Within CCSD(T)//PBE0-D3(BJ), the gas-phase reaction Te(vinyl)2 → TeH(vinyl) + C2H2 (remark: not checked against measurements) is found to have a reaction enthalpy at 298 K of 143.8 kJ mol⁻¹.

the gas-phase reaction SiI4 + H2S → SiI3(SH) + HI was studied in r2SCAN-D4//PBE0-D3(BJ) (remark: not checked against measurements), where its reaction enthalpy at 298 K equals 15.6 kJ mol⁻¹.

the reaction of IrCl(CO)3 with N2H4 to form Ir(NH2NH)(CO)3 and HCl in the gas phase was studied in PBE0-D3(BJ)//ωB97X-D3(BJ) (remark: the same calculation in ωB97M-V missed its lab check on transition metals' reaction enthalpies), where its enthalpy of reaction at 298 K equals 78.4 kJ mol⁻¹.

Within PW6B95-D3(BJ)//ωB97X-D3(BJ), the gas-phase ligand exchange MoOCl4 + SiH2Cl2 → MoH(O)Cl3 + SiHCl3 (remark: not checked against measurements) is found to have an enthalpy of reaction at 298 K of -38.1 kJ mol⁻¹.

Within PW6B95-D3(BJ)//ωB97X-D3(BJ), the gas-phase ligand exchange RuCp2 + AlH3 → RuHCp + AlH2Cp (remark: not checked against measurements) is found to have an enthalpy of reaction at 298 K of 272.8 kJ mol⁻¹.

Within rev-vdW-DF2//PBE0-D3(BJ), the gas-phase reaction SiH3CH3 → CH3 + SiH3 (remark: not checked against measurements) is found to have a reaction enthalpy at 298 K of 356.8 kJ mol⁻¹.

Within rev-vdW-DF2//PBE0-D3(BJ), the gas-phase reaction Ru(cymene)(tmm) → Ru(cymene) + tmm (cymene: p-cymene, tmm: trimethylenemethane) (remark: not checked against measurements; a species has a lower, rearranged form) is found to have a reaction enthalpy at 298 K of 527.0 kJ mol⁻¹.

the gas-phase reaction Si(tBu)Cl3 → SiHCl3 + Me2C=CH2 was studied in ωB97M(2)//PBE0-D3(BJ) (remark: not checked against measurements), where its reaction enthalpy at 298 K equals 130.8 kJ mol⁻¹.

the gas-phase ligand exchange Al(CH3CH(CH3)O)(CH3)2 + Zn(C2H5)2 → Al(C2H5)(CH3)2 + Zn(CH3CH(CH3)O)(C2H5) was studied in ωB97M-V//ωB97X-D3(BJ) (remark: not checked against measurements), where its enthalpy of reaction at 298 K equals 78.1 kJ mol⁻¹, its ΔG of reaction at 100 °C and 1 bar equals 76.9 kJ mol⁻¹, its ΔG of reaction at 200 °C and 1 bar equals 76.7 kJ mol⁻¹, its ΔG of reaction at 300 °C and 1 bar equals 76.4 kJ mol⁻¹ and its ΔG of reaction at 400 °C and 1 bar equals 76.1 kJ mol⁻¹.

Within PBE0-D3(BJ), the gas-phase reaction HfH4 + HF → HfH3F + H2 is found to have a reaction enthalpy at 298 K of -239.0 kJ mol⁻¹ and a reaction entropy at 298 K and 1 bar of -9 J/(mol K).

Within r2SCAN-D4//ωB97X-D3(BJ), the gas-phase protolysis Ni(tmeda)Cl2 + HI → Ni(tmeda)ClI + HCl (tmeda: tetramethylethylenediamine) (remark: the same calculation in ωB97M-V missed its lab check on transition metals' reaction enthalpies) is found to have an enthalpy of reaction at 298 K of -15.1 kJ mol⁻¹.

Within PBE0-D3(BJ), the gas-phase reaction Si(tBu)(OMe)3 → SiH(OMe)3 + Me2C=CH2 (remark: not checked against measurements) is found to have a reaction enthalpy at 298 K of 118.6 kJ mol⁻¹ and a reaction entropy at 298 K and 1 bar of 185 J/(mol K).

the gas-phase abstraction reaction of RhF6 with CH3 to give RhF5 and CH3F was studied in r2SCAN-D4//ωB97X-D3(BJ) (remark: the same calculation in ωB97M-V missed its lab check on transition metals' reaction enthalpies), where its enthalpy of reaction at 298 K equals -178.2 kJ mol⁻¹.

Within PBE0-D3(BJ), the gas-phase reaction BH2N(C(CH3)(NCH3))(CH3) → BH2N(C(CH3)(N))(CH3) + CH3 (remark: not checked against measurements) is found to have a reaction enthalpy at 298 K of 324.5 kJ mol⁻¹ and a reaction entropy at 298 K and 1 bar of 146 J/(mol K).

the gas-phase reaction SnF4 + H2O → SnF3(OH) + HF was studied in PBE0-D3(BJ) (remark: not checked against measurements), where its reaction enthalpy at 298 K equals 14.9 kJ mol⁻¹ and its reaction entropy at 298 K and 1 bar equals 19 J/(mol K).

Within CCSD(T)//PBE0-D3(BJ), the gas-phase reaction La(OMe)3 + H2O → La(OH)(OMe)2 + MeOH (remark: not checked against measurements) is found to have a reaction enthalpy at 298 K of 6.7 kJ mol⁻¹.